Simulation summary

Compound & System & Method & Remark & log10 of the defect diffusion coefficient in cm²/s at 100 °C, with the Fermi level at the CBM and trapping at charge 0 & log10 of the defect diffusion coefficient in cm²/s at 200 °C, with the Fermi level at the CBM and trapping at charge 0 & log10 of the defect diffusion coefficient in cm²/s at 300 °C, with the Fermi level at the CBM and trapping at charge 0 & log10 of the defect diffusion coefficient in cm²/s at 400 °C, with the Fermi level at the CBM and trapping at charge 0 \\
\hline
O-site vacancy in a low-density amorphous InGaZnO$_4$ model (4.75 g/cm³) & independent structural model 8 with 168 atoms & HSE06 + transition-state theory with r²SCAN prefactors & a learned potential made the glass; not checked against measurements; corrected for the glass's own relaxation; a lower path may be missing & -26.7 & -21.4 & -18.0 & -15.6 \\